Calculated properties

[GW (G0W0@HSE06)] Zr₂HfSeS₅ (Cm): calculated band gap = 1.87 eV
[ωB97X] Au₄H₄SeS₃ (Cm), (100)-plane biaxial strain: -1.6%: calculated smallest direct gap = 6.336 eV
[PET-OMAD-S (machine-learned potential)] BiScKCsTe₄ (P2/m): formation energy = -0.92 eV/atom
[revM11] Zn₂CdTe₃ (Cmc2₁): calculated smallest direct gap = 6.244 eV